Simulation summary

Crystal; Symmetry; Case; Method; Remark; Result
pair of neutral Ne and Ba atoms in vacuum; -; lowest electronic state found, spin-unrestricted; scalar-relativistic Hartree-Fock; unlike r2SCAN's; number of unpaired electrons (nα − nβ) at r = 0.4 Å 4
zirconium (Zr); P6₃/mmc, hexagonal; vacancy-mediated Ti diffusion, on Zr's site, paired with a vacancy of Zr; PBEsol on r2SCAN geometries; -; μ(Ti) at the transition state 0.0 μ_B
wurtzite-structure ZnO containing 4.17 at.% sodium and 4.17 at.% indium relative to total cations; -; stress-free, one quasi-random Zn44Na2In2O48 cell; LDA; not checked against measurements; k_t² 9.0 %
clean Ge(001)-2×1; -; neutral C atom on Ge's site, 1.28 nm² cell; RPBE//r2SCAN+rVV10; r2SCAN+rVV10 missed its lab check; segregation energy to the 6th atomic layer from the 9th (negative = energetically favored) -0.06 eV
gas-phase dissociative electron attachment e⁻ + IrCp(CO)(NH3) → IrCp(NH3)⁻ (rearranged) + CO; -; -; B2GP-PLYP-D3(BJ)//ωB97X-D3(BJ); "not checked against measurements; spin-contaminated"; 0 K thermochemical threshold energy 3.04 eV
clean Co(0001); -; reaction Mo(C6H6)2 → C12H11Mo* + H* (by C-H scission), 0.84 nm² cell, gas at 10 Pa; transition-state theory on rev-vdW-DF2//r2SCAN+rVV10; "this method missed its lab check on sticking probabilities; a higher saddle may lie on the way; a structure isn't fully relaxed; assumes that the H is carried off; crowded by its periodic images; the adsorbed molecule has a nearly broken bond"; "log10 of the net rate per site in s⁻¹ at 150 °C, ignoring competing reactions 3.4; log10 of the net rate per site in s⁻¹ at 250 °C, ignoring competing reactions 4.1; log10 of the net rate per site in s⁻¹ at 350 °C, ignoring competing reactions 4.1; log10 of the net rate per site in s⁻¹ at 450 °C, ignoring competing reactions 4.1"
abstraction reaction NbBr₅ + CH₃ → NbBr₄ + CH₃Br in the gas phase; -; -; r2SCAN-D4//ωB97X-D3(BJ); the same calculation in ωB97M-V missed its lab check on activation energies; enthalpy of the doublet transition state relative to the separated reactants at 298 K -2.4 kJ/mol
the gas-phase ion-pair formation e⁻ + RuO3 → RuO2⁺ + O⁻ + e⁻; -; -; CCSD(T)//ωB97X-D3(BJ); "not checked against measurements; some of this molecule's thresholds have a large triples correction"; 0 K thermochemical threshold energy 13.02 eV
Ti(CH3NCH2)(N(CH3)2)2Cp adsorbed on Al-terminated Al3Ti(110); -; -; rev-vdW-DF2; this method missed its lab check; formation energy referenced to solid Ti and gas-phase CH₄, NH₃ and H₂ 8.79 eV
InGaZnO₄ (space group R3m) doped with 1.4×10²¹ cm⁻³ Nb on 11.1% of the In sites; -; crystal with Ga and Zn in separate layers, periodic array of neutral dopants, at the undoped r2SCAN lattice, site symmetry m, no spin-orbit coupling; TASK on r2SCAN geometries; "not checked against measurements; another form is close in energy, and other methods may prefer it; one dopant per cell can't show mixed charge states; dopant states pin the Fermi level, so the carrier count is an estimate"; number of conduction electrons per impurity atom 0.61
gaseous PH2(OSiMe3); -; name: (trimethylsiloxy)phosphine; ωB97M-V//ωB97X-D3(BJ); not checked against measurements; "vertical ionization energy 9.44 eV; IP_ad 8.36 eV"
an adlayer of atomic H on Al/Ru-terminated RuAl(110); -; 1.01 nm² cell; RPBE//rev-vdW-DF2; not checked against measurements; "average formation energy per adsorbate at a coverage of 1.0 nm⁻², relative to gas-phase H₂ -0.53 eV; average formation energy per adsorbate at a coverage of 3.9 nm⁻², relative to gas-phase H₂ -0.57 eV; average formation energy per adsorbate at a coverage of 7.9 nm⁻², relative to gas-phase H₂ -0.58 eV; average formation energy per adsorbate at a coverage of 9.9 nm⁻², relative to gas-phase H₂ -0.51 eV; average formation energy per adsorbate at a coverage of 11.8 nm⁻², relative to gas-phase H₂ -0.47 eV; average formation energy per adsorbate at a coverage of 13.8 nm⁻², relative to gas-phase H₂ -0.43 eV"
F-43m SiGe containing 2.2×10²⁰ cm⁻³ of B_Si defects (0.926% of Si sites); -; ordered alloy, periodic array of neutral dopants, at the undoped r2SCAN lattice, no spin-orbit coupling; TASK on r2SCAN geometries; not checked against measurements; "rigid-band EV − EF of the undoped host at the same hole density 0.153 eV; rigid-band density of states at the Fermi level of the undoped host at the same hole concentration 2.2e+21 per eV per cm³"
iridium (Ir); Fm3̄m, cubic; cleavage along the (310) plane, with a stepped cut in a cell of 7.19 × 7.19 Å at 115°; r2SCAN; not checked against measurements; Griffith work of fracture after relaxation (both fracture surfaces together, lowest-energy structure identified by r2SCAN) 6.57 J m-2
gaseous AlH2(NHMe); -; name: dihydrido(methylamido)aluminium; ωB97X-D3(BJ); -; zero-point vibrational energy 1.857 eV
amorphous InZnO_x (In/Zn = 1/1); -; "O atom (neighbours Zn at 1.96 Å (which has 4 O), Zn at 1.98 Å (4 O), In at 2.17 Å (5 O), In at 2.35 Å (6 O); 2.43 Å from the defect) at interstitial H (charge -1; as H on metal; nearest metals Zn at 1.6 Å, In at 1.9 Å, Zn at 2.4 Å, Zn at 2.7 Å and In at 2.8 Å)"; HSE06 ΔSCF on r2SCAN geometries; "not checked against measurements; a learned potential made the glass; usually not the lowest form at this charge; without the cell's charged background, about 0.2 eV higher per unit of positive charge"; ΔEB(O 1s) with respect to the pristine-film O average -0.14 eV
reactant complex of the gas-phase reaction HfI4 + cyclo[NHSiH2NHSiH2] → Hf(cyclo[NSiH2NHSiH2])I3 + HI; -; "singlet; second reactant: a molecular model of a silazane ring of two Si; surface modeled: silicon nitride"; ωB97X-D3(BJ); a structure keeps a stray imaginary mode; entropy with respect to the infinitely separated reactants (298 K, 1 bar) -168.9 J/(mol K)
surface-fluorinated wurtzite ZnO(101̄0), θ(F) = 11.9 nm⁻²; -; reaction ZnCl* + F* → Zn vacancy + ZnFCl(g) at a top Zn atom (originally bonded to 4 F and 1 O), 1.34 nm² cell; rev-vdW-DF2//r2SCAN+rVV10; "not checked against measurements; the surface is metastable, as it has a lower form"; ΔE_des of the etch product 2.15 eV
bare C54-phase TiSi₂(001); -; "reaction Ru(tmm)(CO)3 → Ru(tmm)(CO)2* + CO* (Ru(tmm)(CO)3 = tricarbonyl(trimethylenemethane)ruthenium) at a full inhibitor layer of pyridine (bound by pyridine → C5H4N* + H*; 3.8 per nm²), less one molecule per cell,, 1.57 nm² cell, gas at 10 Pa"; transition-state theory on optB88-vdW//r2SCAN+rVV10; "not checked against measurements; from a constrained structure, not a true saddle; the slab has a lower form; the top may be a constrained point on the way into the layer; with estimated vibrations"; "log10 of the net rate per site in s⁻¹ at 150 °C, ignoring competing reactions -23.8; log10 of the net rate per site in s⁻¹ at 250 °C, ignoring competing reactions -19.7; log10 of the net rate per site in s⁻¹ at 350 °C, ignoring competing reactions -16.9"
Si dangling bond (backed by three N) near the interface of SiO2 on Si3N4; -; 2.0 Å into the amorphous Si3N4 from interface 1; r2SCAN; "one site in one model; shallow levels aren't counted"; "equilibrium charge state for EF = E_VBM of a-Si₃N₄ 1 e; stable charge state with the Fermi level at the conduction band minimum of a-Si₃N₄ -1 e"
copper dialuminide (CuAl₂); I4/mcm, tetragonal; interstitial I (Iᵢ) diffusion, on the way I takes a site of Al and pushes that atom out; r2SCAN+rVV10 on rescaled r2SCAN geometries; "not checked against measurements; the small cell strains the interstitial, raising its energy; the small cell strains the saddle, raising its energy; the whole cell distorts at a saddle, so it may depend much on the cell's size"; "activation energy for migration along [001] neglecting zero-point energy 0.68 eV; ZPE-corrected migration barrier in the [001] direction (ZPE from r2SCAN) 0.66 eV"
amorphous InZnO_x (In/Zn = 1/5); -; "Zn atom (neighbours O at 1.91, 2.00 and 2.03 Å; nearest metal Zn at 2.79 Å; 2.1 Å from the defect) at an O vacancy (charge +1; the missing O was bonded to 4 Zn; nearest metals Zn at 1.8 Å, Zn at 2.1 Å, Zn at 2.3 Å, Zn at 2.6 Å and Zn at 3.6 Å)"; LAK on r2SCAN geometries; "not checked against measurements; a learned potential made the glass; it may ionize in a larger cell; the isotropic part lacks core polarization; this form is never the stable one in HSE06"; "Fermi contact term a_iso for ⁶⁷Zn 14.2 MHz; principal ⁶⁷Zn HFCC (smallest in magnitude) 7.3 MHz; intermediate-magnitude principal value of the ⁶⁷Zn hyperfine tensor 13.2 MHz; ⁶⁷Zn hyperfine coupling Azz (largest-magnitude principal value) 22.1 MHz"
the second transition state in the aqueous cleavage of the Y-O bond of YF2(H2O)-OY(OH)2(H2O) (a cluster model of Y2O3) by HF; -; "3 further explicit waters, etchant at 1 mol/L, a path on which the metal first binds the new group; at this point: 2 H transfers"; B3LYP-D4/C-PCM; -; "Y–O_LG distance (LG: leaving group) 2.535 Å; imag. freq. (abs. value) 867 1/cm"
hydroxylated monoclinic ZrO₂(1̄11) surface (4.5 bridging OH/nm²); -; "Cl atom (in Cl2HSi; bonded to Si) of reacted SiHCl3 (split into Cl2HSi (on O and Zr) and Cl (on Zr)), coverage 0.75 per nm²"; PBEsol ΔSCF on r2SCAN+rVV10 geometries; "its lab check passed, but had no case like this; other products may be lower"; EB(Cl 2p3/2) (adsorbate-free surface E_vac = 0, calibrated to one experimental line) 203.18 eV
the gas-phase dissociative ionization e⁻ + SiH3(Me-amd) → SiH3 + Me-amd⁺ (rearranged) + 2 e⁻; -; Me-amd: N,N'-dimethylacetamidinato; r2SCAN-D4//ωB97X-D3(BJ); not checked against measurements; 0 K thermochemical threshold energy 11.81 eV
amorphous-phase Ga₂O₃; -; Ga atom (bonded to 5 O at 1.86 to 1.99 Å), defect-free, quenched sample 1; r2SCAN with semicore states; "such values missed their lab check; a learned potential made the glass; the sign means little, as η is near 1"; nuclear quadrupole coupling constant C_Q of ⁷¹Ga 23.1 MHz
the gas-phase reaction Al(CH3)ClF → Al(CH3)Cl + F; -; -; r2SCAN+rVV10//PBE0-D3(BJ); not checked against measurements; reaction enthalpy ΔrH at T = 298 K 648.7 kJ/mol
all-amorphous ZrO₂-on-SiO₂ stack; -; "Si atom (bonded to 4 O at 1.62 to 1.64 Å; 5.3 Å into the amorphous SiO2 from the interface) in a stack"; HSE06 ΔSCF; "atoms' shifts narrowly missed their lab check; one small model of the interface; the frozen core made Si's shifts 12% too large in test molecules"; Si 2p CLS vs. mean BE inside a-SiO₂ 0.17 eV
BaPt₂Ga₂; P2₁/c, monoclinic; r2SCAN structure, axes b < c < a; r2SCAN with spin–orbit coupling; -; mean Fermi velocity vF 3.65 ×10⁵ m/s
hydroxylated α-Al₂O₃(0001) surface with 15.3 bridging OH groups per nm²; -; band of the O-H stretch of weakly hydrogen-bonded OH bonded to two Al (2 modes per cell) at the reacting site after the step O-H* + SiMe3(NMe2) → O-SiMe3* + HNMe2, 1.4 nm² cell; r2SCAN+rVV10; "not checked against measurements; the product may have lower forms"; IR intensity per cell with the field normal to the surface 99 km/mol
interfacial Ta at coincident Mo(110)/TiN(001); -; one solute atom per 0.84 nm², matched at 12:10 surface cells, rotated by 26.2°, TiN strained by -1.9% and -4.1%; PBEsol; "the same calculation in r2SCAN missed its lab check; an idealized interface, with no sites tried inside the TiN; the fracture surfaces are metastable"; ΔW_sep per solute atom (Rice-Wang), solute on the Mo fracture surface, negative for embrittlement 0.05 eV
substitutional N on the O site plus added F near the a-SiO₂/a-InGaZnO₄ heterointerface (interface model 2); -; 1.5 Å into the amorphous InGaZnO4 from interface 1; TASK; "one site in one model; one charge is only metastable; the glass itself may hold the carrier; includes a wider rearrangement of the stack; an unsure charge correction; its depth differs with its charge; the same calculation in HSE06 missed its lab check"; (+4/+3) charge transition level above the VBM of amorphous InGaZnO₄ -0.97 eV